r²SCAN gives PtS [P42/m] (-4.5% uniaxial strain along [110], other dimensions held) a mean nearest-neighbour distance of 2.293 angstrom, a shortest bond length from S to its first coordination sphere of 2.281 angstrom and a longest S–X distance (X = first-shell neighbor) of 2.334 angstrom.

r²SCAN predicts that In6AlN7 [I-4m2, tetragonal] (remark: doubtful: two programs disagree under PBEsol) has a formation energy from the elements of -0.27 eV/atom.

AM05 gives PdNi2Ge4 [R-3m, rhombohedral] (+4.5% equibiaxial strain in (0001), other strain components zero) a calculated VBM–CBM gap of 0.00 eV.

GW (G0W0@HSE06) predicts that Na2ScO6Cl [R-3] has a calculated direct band gap of 4.418 eV.